LAK on r²SCAN geometries run on non-crystalline In–Ga–Zn oxide with [In]:[Ga]:[Zn] = 1:4:1, O atom (bonded to 1 In, 2 Ga and 1 Zn; 3.00 Å from the defect) at an O vacancy (charge 0; the missing O was bonded to 1 In and 2 Ga; nearest metals Ga at 1.6 Å, Ga at 1.7 Å, In at 2.0 Å, Ga at 3.0 Å and Ga at 3.3 Å) (remark: such values missed their lab check; a learned potential made the glass) finished: ¹⁷O quadrupole coupling C_Q (eQV_zz/h) = -3.12 MHz